CH₃NCNCH₂ on the Si-terminated (111) surface of CoSi₂; rev-vdW-DF2; net atoms-in-molecules (AIM) charge of the adsorbate: -1.45 e; adsorption-induced work function change at a coverage of one adsorbate per 1.12 nm²: -0.20 eV; wavenumber of the stiffest harmonic adsorbate mode: 3026 cm⁻¹
bare Co(0001), ordered monolayer of the carboxylic acid C9H18O2 (R-COOH → RCOO* + ½ H2, R = octyl), 4.76 molecules per nm², 1 per cell; BEEF-vdW on rev-vdW-DF2 geometries (remark: not checked against measurements); reaction energy per molecule relative to the uncoated surface and gas-phase molecules (negative = favorable): -1.23 eV; Φ_bare: 5.14 eV
diamond cubic Si [Fd3̄m, cubic], Ge_Si–Cᵢ, charge -1, spin 1/2, about Cs symmetry, nucleus: Si with 4 Si at 2.36 to 2.43 Å, 5.72 Å from the atom with the most spin; DD-PBE0 on HSE06 geometries; spin density integrated over the atom's Voronoi cell: 0.037 electrons
gas-phase reaction cyclo[C(C(CH3)2)CHCHC(CH2)CHCH] → cyclo[C(C(CH2)(CH3))CHCHC(CH2)CHCH] + H; a collision-limit estimate on CCSD(T)//PBE0-D3(BJ) with Lindemann falloff (remark: not checked against measurements); log₁₀ k_ub (s⁻¹), upper bound at T = 300 °C and p(N₂) = 100 Pa: -9.4
Pd–Re pair (neutral atoms, isolated), lowest electronic state found, spin-unrestricted; scalar-relativistic r²SCAN (remark: spin-contaminated, so the true ground state's may differ); excess of α over β electrons at an interatomic distance of 0.4 Å: 1; excess of α over β electrons at an interatomic distance of 1.1 Å: 1
wurtzite Al₀.₇₅Sc₀.₂₅N alloyed with Lu at 4.17% of the cation sites, stress-free, one quasi-random Al34Sc12Lu2N48 cell; r²SCAN+rVV10; crystallographic density: 3.749 g/cc; effective polar phonon frequency perpendicular to c: 615 cm⁻¹; ω_eff,∥ of the polar phonons (∥ c): 504 cm⁻¹
thermal ALD of Ru on Ru(0001) from Ru(cod)(CO)3, then NH3, then H2, doses: 10 Pa for 2 s then 100 Pa for 10 s then 100 Pa for 10 s, with 5 s purges, cod: 1,5-cyclooctadiene; a mean-field microkinetic model on rev-vdW-DF2 (worse than guessing on published processes) (remark: this model missed its lab check; the model has no sink for the precursor's carbon, so any that stays limits growth; self-limited growth, with solid C favoured; the cycles swing, perhaps falsely, and their mean is taken); net Ru deposition per ALD cycle at 400 °C: 0.83 atoms/nm²
Zr-site W in amorphous Ru₅₀Zr₅₀, mean over sites; DFT (r2SCAN) (remark: not checked against measurements; a learned potential made the glass; only 1 site gave a value); ΔE_sub, reference: bulk W, bulk Zr: 1.73 eV
SiC [F-43m], interstitial Cu at the coherent twin boundary on (111), a rotation twin, charge +1; DFT (r2SCAN); copper Bader net charge at the most energetically favourable site within the fault: 0.32 e; d_NN(Cu), lowest-energy fault site: 1.968 Å; Q_Bader(Cu), far from the fault: 0.32 e; Cu nearest-neighbour distance far from the fault plane: 1.968 Å
amorphous indium-zinc oxide (1:1 In:Zn), O atom (neighbours Zn at 1.93 Å (which has 4 O), Zn at 1.96 Å (4 O), Zn at 2.01 Å (4 O), In at 2.22 Å (6 O)), defect-free, quenched sample 3, 1 eV broadening, energy scale calibrated to ZnO's measured peak; r²SCAN with half a core hole (remark: such values missed their lab check; a learned potential made the glass); onset energy of the oxygen K-edge NEXAFS spectrum at the 0.25 Mb level: 531.96 eV; O K-edge XAS centroid (528–548 eV): 538.68 eV; location of the 1st of 2 maxima in the O K-edge absorption cross-section: 537.3 eV; E_peak (O K-edge XAS, 2nd of 2 peaks): 545.2 eV
loss of F⁻ from GaFI on gas-phase electron attachment to leave neutral GaI; r²SCAN-D4//ωB97X-D3(BJ) (remark: not checked against measurements); E_th (thermochemical, 0 K): 0.18 eV
monoclinic indium gallium zinc oxide InGaZnO₄ [P2/m, monoclinic], Al_Zn–V_In, Ga and Zn ordered in rows, charge -1, spin 1/2, on the In site with 6 O at a mean 2.19 Å, about Cs symmetry, nucleus: In with 6 O at 2.15 to 2.22 Å, 3.83 Å from the atom with the most spin; DD-PBE0 on HSE06 geometries (remark: the isotropic part lacks core polarization); indium-115 isotropic HFC constant: -2.26 MHz; axial component of the ¹¹⁵In hyperfine tensor, (A∥ − a_iso)/2: 0.39 MHz
zinc blende GaN with Mg on 16.7% of the cation sites and Hf on 16.7% of the cation sites, stress-free, one quasi-random Ga32Mg8Hf8N48 cell; DFT (PBEsol) (remark: not checked against measurements); energy relative to the wurtzite phase: 22.5 meV per formula unit
Ga vacancy near the interface of Al2O3 on GaN(0001), 6.1 Å into the GaN from interface 1, the Ga face, (0001), of GaN against Al2O3, at a site bonded to 4 N; hybrid DFT (HSE06) (remark: one site in one model; the defect moves or rebonds away from this site; this method missed its lab check); isotropic hyperfine coupling constant A_iso of the 14N nucleus with the most spin density, charge state +2: 54.1 MHz
V_N near the Si₃N₄/GaN interface on the polar faces of GaN, 5.1 Å into the amorphous Si3N4 from interface 1, the Ga face, (0001), of GaN against Si3N4, total charge +1, reaction: among the atoms of the N vacancy + H2, a step that breaks Si-N, Si-N and H-H and forms H-Si, N-Si, Si-H, Si-H and Si-N; r²SCAN + harmonic transition-state theory (remark: one path at one site in one model; a more direct path may be much lower; only H's modes are counted, with one too many at the saddle; no tunnelling; not checked against measurements); k_H/k_D for the forward reaction at 125 °C: 1.1; k_H/k_D for the forward reaction at 400 °C: 1.1
atomic S adsorbed on α-cristobalite SiO2(101) with 2.4 OSiMe3 and 2.4 OH per nm², coverage 0.61 per nm²; ωB97M-V//r²SCAN+rVV10 (remark: not checked against measurements; distant slab atoms move, so it may depend on the cell's size; one of several forms of this termination; at best metastable, as a reacted form is lower in r2SCAN+rVV10); binding energy to the surface (negative if bound): -0.71 eV
monolayer WSe₂ sandwiched between two MoSe₂ monolayers in AbA BcB CaC registry (lettered from the bottom), sites lettered from the bottom, anions in capitals, strained to a common lattice; HSE06 on r²SCAN+rVV10 geometries (remark: not checked against measurements); VBM at Γ relative to the vacuum level above: -5.420 eV; fraction of the VBM probability density in layer 1 from the bottom: 14 %; fraction of the VBM probability density in layer 2 from the bottom: 65 %; fraction of the VBM probability density in layer 3 from the bottom: 20 %; E_CBM(K) − E_vac (top side): -3.899 eV; fraction of the CBM probability density in layer 1 from the bottom: 100 %
the first transition state in the aqueous oxidation of the Si-H bond of Si(NH2)3-H (a cluster model of hydrogen-rich nitride or polysilazane) by HO2⁻, 3 further explicit waters, etchant at 1 mol/L, multistep oxidation; at this point: Si-O forms; B3LYP-D4/C-PCM; silicon–hydrogen separation along the bond to the leaving group: 1.509 Å; magnitude of the imaginary vibrational frequency: 145 cm⁻¹; forming Si–O bond distance: 2.393 Å; angle between the incoming and leaving groups at the reaction center: 175 degrees
GaN:Zn (layered hexagonal, planarity enforced, Zn = 6.25% of cations, compensating V_N = 2.08% of N sites), stress-free, one quasi-random Ga45Zn3N47 cell; DFT (PBEsol) (remark: not checked against measurements); energy relative to the wurtzite phase: 422.5 meV per formula unit
bare m-ZrO₂(1̄11) surface, ligand transfer O* + SOCl2 → O-SOCl* + Cl*, which hands Cl to a top Zr atom (originally bonded to 6 O), 1.33 nm² cell; r²SCAN+rVV10 (remark: not checked against measurements; the ligand ends on another atom); ΔE_rxn (separated reactants → product): -3.24 eV
WC [P-6m2], WC-type structure, in shear on (0001) along [1-100], other stresses relaxed; DFT (r2SCAN); frequency of the softest non-translational phonon mode in a small supercell under 14% shear strain (negative values denote imaginary modes): 3.93 THz
the reaction C2H6* → 2 CH3* on Hf/N-terminated HfN(100); RPBE//rev-vdW-DF2 (remark: not checked against measurements; the program warned about an electronic state); reaction energy at infinite separation of the adsorbed species: -0.60 eV
amorphous indium-gallium oxide (2:1 In:Ga), O atom (bonded to 1 In and 2 Ga; 3.76 Å from the defect) at interstitial H (charge -1; as a hydroxyl; nearest metals Ga at 2.4 Å, In at 2.6 Å, In at 2.6 Å, Ga at 2.8 Å and In at 2.9 Å); DFT (r2SCAN) (remark: not checked against measurements; a learned potential made the glass; metals trap two of the electrons, and in HSE06 such forms are almost never as stable as charge +1; without the cell's charged background, about 0.2 eV higher per unit of positive charge; with the core hole its sign may differ); O 1s XPS binding energy shift (initial-state approximation) referenced to the mean of all O sites in the defect-free film: 0.21 eV; change in the atom's initial-state O 1s binding energy on introducing the defect: 0.42 eV
beta-Si₃N₄, B_Si center, charge 0, spin 1/2, about Cs symmetry, nucleus: N with 1 B at 1.74 Å and 2 Si at 1.81 Å, with the most spin; PBEsol on HSE06 geometries; isotropic ¹⁴N hfcc: 16.5 MHz; ¹⁴N dipolar HFCC A_dip (A∥ = A_iso + 2A_dip): 25.3 MHz; ¹⁴N nuclear quadrupole coupling constant: 1.43 MHz; spin density integrated over the atom's Voronoi cell: 0.514 electrons
wurtzite Al₀.₇₅Sc₀.₂₅N alloyed with B at 12.5% of the cation sites, stress-free, one quasi-random Al30Sc12B6N48 cell, uniform polarization reversal through the layered hexagonal structure; r²SCAN+rVV10 (remark: this method missed its lab check; real films switch at far lower fields); intrinsic coercive field from the maximum slope of the switching path, forward: 20.0 MV/cm; intrinsic coercive field from the maximum slope of the switching path, backward: 29.7 MV/cm
Ir(111)-(2×2) with 0.25 ML of O in fcc sites, surface Ir atom (bonded to 9 Ir, and to N of the adsorbate; 1.0 Å below the adsorbate-free surface's top heavy atom) beside intact adsorbed NO, coverage 0.98 per nm²; r²SCAN+rVV10; smallest bond length d(Ir–Ir): 2.75 Å; maximum bond distance r_max(Ir–Ir): 2.87 Å; bond length between surface Ir and adsorbate N: 1.76 Å
H–Mo pair (neutral atoms, isolated), lowest electronic state found, relative to the separate atoms; scalar-relativistic CCSD(T) (remark: not checked against measurements); interaction energy at a separation of 0.3 Å: 386.5 eV; interaction energy at a separation of 0.35 Å: 278.2 eV; interaction energy at a separation of 0.4 Å: 203.6 eV; interaction energy at a separation of 0.45 Å: 150.3 eV; interaction energy at a separation of 0.5 Å: 111.8 eV; interaction energy at a separation of 0.6 Å: 63.25 eV
an intermediate of the gas-phase oxidative addition CoCp(CO) + Si2H6 → Co(SiH3)2Cp(CO), triplet, with both the old and the new bonds; ωB97M-V//ωB97X-D3(BJ) (remark: not checked against measurements); enthalpy relative to the separated reactants at 298 K: -34.2 kJ/mol
reaction Ni(CO)* → Ni* + CO* on Ni/Si-terminated NiSi(111) precovered with 13.0 Si per nm², 1.16 nm² cell; harmonic transition-state theory on RPBE//rev-vdW-DF2 (remark: only an estimate, as no saddle converged); log10(k_f/s⁻¹) at 200 °C: -4.7; log10(k_f/s⁻¹) at 300 °C: -1.7; log10(k_f/s⁻¹) at 400 °C: 0.3; log10(k_rev/s⁻¹) at 300 °C, per site at unit coverages: 9.0
wurtzite Ga0.75Sc0.25N with Lu on 8.33% of the cation sites, stress-free, one quasi-random Ga32Sc12Lu4N48 cell; DFT (PBEsol) (remark: the same calculation in r2SCAN+rVV10 missed its lab check); optical dielectric constant normal to the c-axis: 6.28; extraordinary component of the high-frequency dielectric tensor, E ∥ c: 6.47
cleavage of the Y–O bond by aqueous HF₂⁻ in the Y(OH)₂(H₂O)-OY(OH)₂(H₂O) cluster model of Y₂O₃, 3 further explicit waters, etchant at 1 mol/L, a path on which the metal first binds the new group; PBE0-D3(BJ)/SMD//B3LYP-D4 (remark: this method missed its lab check; includes the metal's uptake of water; the metal may hold too few waters; forms with a further bridge, which can be much lower, were left out); relative Gibbs energy of the post-reaction complex (25 °C, separated reactants as zero): -86.4 kJ/mol
beta-Ga₂O₃, Mo_Ga center, in its lowest form at each charge; DFT (r2SCAN) (remark: the supercell may bias an open shell's anisotropy; not checked against measurements); strain derivative of the defect formation energy, dE_f/dε, for biaxial tension in the (001) plane, q = +1, E_F at the VBM: -76 meV/%; rate of change of formation energy with axial tensile strain, stress applied along [100] only, charge +1, electron chemical potential at the valence band maximum: -2 meV/%